Compound, Symmetry, Theory, ΔE_mix vs. I4/m Li4PtO4 and I4/m Na4PtO4 [meV/atom]
PtLi3NaO4, "Cm, No. 8", DFT-PBEsol, 32.90